crystal & symmetry & case & theory & result \\
\hline
MoTaHf2Si4 & Pmm2 & - & PBEsol & ΔE_f -0.38 eV atom⁻¹ \\
ScLaB2O6 & R-3 & ε_[11-20] = -0.75%, uniaxial & r2SCAN & calculated energy band gap 5.30 eV \\